First-principles data

When Mg in fcc Cu at the Σ = 11 symmetric tilt boundary, GB plane (332), rotation axis [1-10] (Cu substitutional site, 3.6 Å off the boundary plane, 1 solute/1.20 nm²) is calculated with DFT (r2SCAN) (remark: this method missed its lab check), the segregation energy relative to a substitutional site in bulk Cu (negative = favorable segregation) is -0.23 eV.